According to r2SCAN meta-GGA, interstitial O near the interface of HfO2/SiO2 on Si0.5Ge0.5(001) strained to Si (0.8 Å into the amorphous SiO2 from interface 1, the upper (001) face of Si0.5Ge0.5 against SiO2, bonded to 2 Si at charge 0, bonded to 2 Si at charge -2) (remark: one site in one model; shallow levels aren't counted; its rebonding leaves an atom further out short of a bond) has a q(EF = E_VBM), Si0.5Ge0.5 of 0.00 e and a thermodynamically stable charge state at EF = E_CBM in Si0.5Ge0.5 of -1 e.